B4Si2Zr3 [Immm, #71]; DFT (PBE); energy of formation -0.7 eV/atom
B2CoTa [Pnma, #62]; DFT (PBE); density 11.34 g/cm³; cohesive energy 7.07 eV/atom; states at Fermi level 0.35 per eV per atom
UScCoIr5 [P4/mmm]; DFT (PBE); volume 16 Å³/atom
AgCl8I [C2/c, #15]; DFT (PBE); density 2.28 g/cm³; energy above competing phases 1 meV/atom; cohesive energy 1.74 eV/atom
CaB2C6 [Fmm2]; DFT (r2SCAN); density 2.16 g/cm³; cohesive energy 6.90 eV/atom; states at Fermi level 0.01 per eV per atom
potassium tetrafluoroaurate(III) [Cc, #9]; DFT (r2SCAN); energy of formation -1.9 eV/atom
sodium lithium carbonate [P-6, #174]; hybrid DFT (HSE06); calculated band gap 6.5 eV
AsClSr [Pnma, #62]; DFT (PBE); energy of formation -1.6 eV/atom
K3S2Se [P-62m, #189]; r2SCAN+rVV10 (remark: without LO-TO splitting); top optical phonon 454 cm-1
CoH6KSr [F-43m, #216]; DFT (PBE); calculated band gap 1.8 eV
BaAl2 [I41/amd]; DFT (PBE); density 3.45 g/cm³; energy above competing phases 99 meV/atom; cohesive energy 3.07 eV/atom; states at Fermi level 1.29 per eV per atom
LiBeAsO3 [P-1]; hybrid DFT (HSE06); volume 12 Å³/atom
Cr2BrCl3 [Pm]; r2SCAN+rVV10; volume 23 Å³/atom
Zn2In2S5 [R3m]; r2SCAN+rVV10; energy of formation -0.8 eV/atom
SbSe2TeTl3 [P31, #144]; r2SCAN+rVV10; net moment 0.0 μB/atom
HoIO6Rb2 [Fm-3m, #225]; DFT (PBE); volume 15 Å³/atom